- pyrochlore Cd₂O₇Ta₂: DFT (r2SCAN) static relative permittivity 119.0
- tetragonal CdCs₃H₅ in I4/mcm, #140: DFT (r2SCAN) static relative permittivity 8.4
- trigonal C₂Cs₂Pt in P-3m1, #164: DFT (r2SCAN) static relative permittivity 13.5
- orthorhombic GaLaMnO₅ in Pbam, #55: r2SCAN+U and HSE06 static relative permittivity 14.1